* MAX-phase Mn2GaC: r2SCAN meta-GGA mean imaginary dielectric constant ε₂ due to interband transitions at wavelengths of 800 to 2500 nm 29
* Ba2RhBiN (P4/mmm): r2SCAN+rVV10 mean imaginary dielectric constant ε₂ due to interband transitions at wavelengths of 800 to 2500 nm 12
* As16Te3 (R-3m): r2SCAN+rVV10 mean imaginary dielectric constant ε₂ due to interband transitions at wavelengths of 800 to 2500 nm 39
* VMoB3 (Cmcm): r2SCAN meta-GGA mean imaginary dielectric constant ε₂ due to interband transitions at wavelengths of 800 to 2500 nm 54
* Y3MgRu2 (P4/mmm, no. 123): r2SCAN meta-GGA mean imaginary dielectric constant ε₂ due to interband transitions at wavelengths of 800 to 2500 nm 28
* NiPdAu (P4/nmm, no. 129): r2SCAN meta-GGA mean imaginary dielectric constant ε₂ due to interband transitions at wavelengths of 800 to 2500 nm 42
* BaRhAs2 (Cmcm): r2SCAN meta-GGA mean imaginary dielectric constant ε₂ due to interband transitions at wavelengths of 800 to 2500 nm 24
* Ca2AgGe (Fm-3m, no. 225): r2SCAN meta-GGA mean imaginary dielectric constant ε₂ due to interband transitions at wavelengths of 800 to 2500 nm 17
* IrPtSi2 (Pmc21, no. 26): r2SCAN meta-GGA mean imaginary dielectric constant ε₂ due to interband transitions at wavelengths of 800 to 2500 nm 7.5
* ThRh2B2C (I4/mmm, no. 139): r2SCAN meta-GGA mean imaginary dielectric constant ε₂ due to interband transitions at wavelengths of 800 to 2500 nm 14
* SrAu10Bi (Pmmm, no. 47): r2SCAN meta-GGA mean imaginary dielectric constant ε₂ due to interband transitions at wavelengths of 800 to 2500 nm 43
* HfTaV2Ge2 (P4mm, no. 99): r2SCAN meta-GGA mean imaginary dielectric constant ε₂ due to interband transitions at wavelengths of 800 to 2500 nm 41
* W4Mo3 (C2/m, no. 12): r2SCAN meta-GGA mean imaginary dielectric constant ε₂ due to interband transitions at wavelengths of 800 to 2500 nm 23
* Ti2FeAu (P4/mmm, no. 123): r2SCAN meta-GGA mean imaginary dielectric constant ε₂ due to interband transitions at wavelengths of 800 to 2500 nm 36
* Sc4In (I4/mmm, no. 139): r2SCAN meta-GGA mean imaginary dielectric constant ε₂ due to interband transitions at wavelengths of 800 to 2500 nm 33
* RuPtGa2 (P4/mmm): r2SCAN meta-GGA mean imaginary dielectric constant ε₂ due to interband transitions at wavelengths of 800 to 2500 nm 19
* TiMoNi6 (Pmm2): r2SCAN meta-GGA mean imaginary dielectric constant ε₂ due to interband transitions at wavelengths of 800 to 2500 nm 44
* Gd2Co2Br (P-6m2): r2SCAN meta-GGA mean imaginary dielectric constant ε₂ due to interband transitions at wavelengths of 800 to 2500 nm 12
* L13 Pt3Cu: r2SCAN meta-GGA mean imaginary dielectric constant ε₂ due to interband transitions at wavelengths of 800 to 2500 nm 45
* Ti4AuSnN2 (P-6m2): r2SCAN meta-GGA mean imaginary dielectric constant ε₂ due to interband transitions at wavelengths of 800 to 2500 nm 47
* Y6GeSi2S3 (C2/m, no. 12): r2SCAN meta-GGA mean imaginary dielectric constant ε₂ due to interband transitions at wavelengths of 800 to 2500 nm 14
* Y4Pd2Cu (R-3m, no. 166): r2SCAN meta-GGA mean imaginary dielectric constant ε₂ due to interband transitions at wavelengths of 800 to 2500 nm 41
* Y2Ni3Al9 (Cmcm, no. 63): r2SCAN meta-GGA mean imaginary dielectric constant ε₂ due to interband transitions at wavelengths of 800 to 2500 nm 29
* LaMg6In4 (P-6m2, no. 187): r2SCAN meta-GGA mean imaginary dielectric constant ε₂ due to interband transitions at wavelengths of 800 to 2500 nm 54
* Hf2WIn (P4/mmm, no. 123): r2SCAN meta-GGA mean imaginary dielectric constant ε₂ due to interband transitions at wavelengths of 800 to 2500 nm 19
* Zr2NiAl8 (P4/mmm, no. 123): r2SCAN meta-GGA mean imaginary dielectric constant ε₂ due to interband transitions at wavelengths of 800 to 2500 nm 38
* ScAuGa2 (Cmcm, no. 63): r2SCAN meta-GGA mean imaginary dielectric constant ε₂ due to interband transitions at wavelengths of 800 to 2500 nm 27
* tantalum diantimonide (TaSb2) (I4/mcm, no. 140): r2SCAN meta-GGA mean imaginary dielectric constant ε₂ due to interband transitions at wavelengths of 800 to 2500 nm 26
* Hf5ZnSn3 (P63/mcm, no. 193): r2SCAN meta-GGA mean imaginary dielectric constant ε₂ due to interband transitions at wavelengths of 800 to 2500 nm 27
* CaAu4Al (Cmcm, no. 63): r2SCAN meta-GGA mean imaginary dielectric constant ε₂ due to interband transitions at wavelengths of 800 to 2500 nm 57
* Zr3SnO (Cmcm, no. 63): r2SCAN meta-GGA mean imaginary dielectric constant ε₂ due to interband transitions at wavelengths of 800 to 2500 nm 34
* Nb5Sn2Ge (I4/mcm, no. 140): r2SCAN meta-GGA mean imaginary dielectric constant ε₂ due to interband transitions at wavelengths of 800 to 2500 nm 42